| Compound | System | Theory | Remark | Result |
|---|---|---|---|---|
| initially adsorbate-free hexagonal La₂O₃(0001) bearing 1.7 adsorbed HF per nm² | removal of one surface atom as H2O(g), 1.20 nm^2 surface supercell | r2SCAN+rVV10 | not checked against measurements; a rebuilt layer, which a real surface needn't reach; an upper bound | E_rem, lowest value among the sites found, any ligands sourced from the surface 1.41 eV |
| reaction Si3H8* → SiH3SiH2* + SiH3* on Si-terminated CoSi2(111) precovered with 2.7 Me-amd per nm² | 1.49 nm² cell, Me-amd: N,N'-dimethylacetamidinate | rev-vdW-DF2 | not checked against measurements; the layer rearranges into a higher form than its reference, and a lower one may exist; the layer has a lower arrangement that the search missed | reaction energy with each species adsorbed separately -1.35 eV |
| isolated slab with 6 metal-atom layers built from bulk P42/nmc ZrO₂ in the (101) orientation | indexed on a 3.6 × 3.6 × 5.2 Å cell, bare, doped with 1 Ta for Zr and 1 N for O per 45 Å² cell, dopants in the middle layers | r2SCAN+rVV10 | not checked against measurements | E_sol relative to monoclinic TaON (taken up) and monoclinic ZrO₂ (given off) 0.667 eV per Ta; absolute change in vacuum-level offset upon doping 0.10 eV |
| reaction 3 Rh(Me-amd)(CO)2(g) + 2 Si2H6(g) → Rh3Si4(s) + 3 CH3NCCH2(g) + 3 HCN(g) + 6 CO(g) + 21/2 H2(g) | Me-amd: N,N'-dimethylacetamidinate | CCSD(T) with measured sublimation enthalpies and rev-vdW-DF2's formation energy of the solid | - | reaction enthalpy at 298 K 3.70 eV |
| SiHMe3 adsorbed on hydroxylated bixbyite Y2O3(111), with 3.1 bridging OH per nm² | coverage 0.52 per nm², reacted: split into SiC3H9 (on O) and H (on Y), 1 Si-H bond opened | rev-vdW-DF2//r2SCAN+rVV10 | not checked against measurements; other products may be lower | reactive adsorption energy from the gas (negative if exothermic) -1.01 eV |
| amorphous In-Ga mixed oxide with a molar In-to-Ga ratio of 3:1 | O atom (bonded to 2 In and 1 Ga; 2.86 Å from the defect) at an O vacancy (charge 0; the missing O was bonded to 4 In; nearest metals In at 1.7 Å, In at 2.3 Å, In at 2.6 Å, In at 2.7 Å and Ga at 2.9 Å) | LAK on r2SCAN geometries | such values missed their lab check; a learned potential made the glass; it may ionize in a larger cell | ¹⁷O QCC (C_Q) 5.43 MHz |
| B(OH)F-OSi(OH)₃ + H₂F₃⁻ reaction in water (B–O cleavage, borosilicate glass cluster model) | 3 extra explicit H2O, [etchant] = 1 M, associative pathway | ωB97M-V/SMD//B3LYP-D4 | this method missed its lab check; no saddle was found, so a constrained structure stands in for it | TS2 electronic energy referenced to the free reactants (B-O bond-breaking step involving 2 H transfers) -53.8 kJ mol⁻¹ |
| gaseous Ta(CH3)(OH)2Cl2 | - | ωB97X-D3(BJ) | - | magnitude of the dipole moment 1.48 D |
| gaseous FeI(CO)3 | name: tricarbonyliodoiron | G0W0@ωB97X-D3(BJ)//ωB97X-D3(BJ) | not checked against measurements; a ground state's spin is unsure | BE of occupied level 7 (levels counted from the highest, degeneracies grouped) 9.4 eV; BE of occupied level 8 (levels counted from the highest, degeneracies grouped) 9.6 eV; BE of occupied level 9 (levels counted from the highest, degeneracies grouped) 9.7 eV; BE of occupied level 10 (levels counted from the highest, degeneracies grouped) 9.8 eV; BE of occupied level 11 (levels counted from the highest, degeneracies grouped) 10.1 eV; BE of occupied level 12 (levels counted from the highest, degeneracies grouped) 10.2 eV |
| amorphous indium gallium zinc oxide with an atomic ratio of In:Ga:Zn = 1:3:2 | O atom (bonded to 1 In, 2 Ga and 1 Zn; to 1 In, 1 Ga and 1 Zn without the defect; 3.64 Å from the defect) at an O vacancy (charge 0; the missing O was bonded to 2 Ga and 2 Zn; nearest metals Zn at 1.5 Å, Ga at 1.5 Å, Zn at 2.3 Å, Ga at 2.3 Å and Ga at 3.5 Å) | r2SCAN | not checked against measurements; a learned potential made the glass; with the core hole its sign may differ | O 1s XPS binding energy shift (initial-state approximation) referenced to the mean of all O sites in the defect-free film 0.07 eV; O 1s binding energy shift without final-state effects, relative to the same atom in the absence of the defect 0.19 eV |
| amorphous In-Ga oxide (In:Ga = 1:1) | O atom (bonded to 3 In and 1 Ga; 3.25 Å from the defect) at an O vacancy holding one H (charge +1; as H on metal; the missing O was bonded to 2 In and 2 Ga; nearest metals Ga at 2.1 Å, In at 2.2 Å, Ga at 2.4 Å, In at 2.9 Å and In at 3.4 Å) | r2SCAN | such values missed their lab check; a learned potential made the glass; the structure isn't a minimum in HSE06 | ¹⁷O QCC (C_Q) 2.72 MHz; asymmetry parameter of the nuclear quadrupole interaction 0.50 |
| CaMgSi₂O₆ glass | reaction Mg-O + NH3 → Mg-NH2 + H-O of one molecule with one Mg-O bond, one representative 1.99 Å Mg–O bond, attacked Mg bonded to 5 O, leaving O bonded to 1 Si, 1 Mg and 1 Ca at 101° and 114° to the bond | r2SCAN+rVV10 | not checked against measurements; a learned potential made the glass; other bonds change too; the search is unsure in glasses with a metal | pre-reactive complex energy relative to the separated reactants (free molecule and empty glass) -0.17 eV |
| Ge(001) with an overlayer of GeO₂ | Ge atom (bonded to 3 Ge at 2.47 to 2.49 Å; 0.0 Å from the defect's centre; 1.3 Å into the Ge from the interface) at a Ge dangling bond (backed by three Ge) (charge -1; 1.3 Å into the Ge from the interface) in a stack | r2SCAN ΔSCF on HSE06 geometries | atoms' shifts narrowly missed their lab check; one small model of the interface | Ge 2p XPS chemical shift from the mean binding energy inside the defect-free germanium -1.03 eV |
| β-Ga₂O₃ (010) surface without adsorbates | Ti atom (in Cl3Ti; bonded to 3 Cl, and to 2 O of the surface) of the adsorbed product of the step TiCl4 → TiCl3* + Cl*, at a coverage of 0.73/nm² | HSE06 ΔSCF on r2SCAN+rVV10 geometries | its lab check passed, but had no case like this; the surface is metastable, as it has a lower form; its calibration, in a metal, may not carry over; the product may have lower forms; less sure, as electrons probably drifted into a level that the hole pulls down; less sure for a transition metal in a compound | EB(Ti 2p3/2) (adsorbate-free surface E_vac = 0, calibrated to one experimental line) 463.97 eV |
| Mo(110)–monoclinic HfO₂(010)–Mo(110) junction with O added at an areal density of 5.6 nm⁻² | O atom (bonded to 1 Hf at 1.97 Å and 2 Mo at 2.00 to 2.08 Å; 4.1 Å from the defect's centre; 1.2 Å outside the electrode's outer plane) at Al on Hf's site (3.3 Å into the monoclinic HfO2(010) from the electrode's outer plane) in a stack | PBEsol ΔSCF on r2SCAN geometries | atoms' shifts narrowly missed their lab check; one small model of the interface; atoms move off their sites | O 1s binding energy shift with respect to the same atom without the defect 0.39 eV; initial-state O 1s binding energy shift relative to the same atom in the defect-free structure 0.57 eV; core-hole screening contribution to the O 1s shift with respect to the same atom in the absence of the defect -0.18 eV |
| sphalerite-type GaN with Mg and Sn occupying 4.17% and 4.17% of the cation sublattice, respectively | zero pressure, one Ga₄₄Mg₂Sn₂N₄₈ SQS | r2SCAN+rVV10 | - | mean net Bader charge of Ga 1.65 e; mean net Bader charge of Sn 2.02 e; mean net Bader charge of Mg 1.69 e; mean net Bader charge of N -1.67 e |